Calculated properties

Crystal  Symmetry  Functional  avg. NN distance at the Ca site (6 neighbors) [Å]
calcium platinum phosphide (CaPtP6)  C2/m  r2SCAN meta-GGA  3.034
calcium vanadium iodide (CaVI4)  P2/m  r2SCAN+D3(BJ)  3.094